Computed values

BaCaSr2Au8 [No. 12]; DFT (PBEsol) (remark: doubtful: the cell and its end members may not have kept one structure); E_mix (ref. BaSrAu4 and CaSrAu4, both Immm): 9.482 meV/atom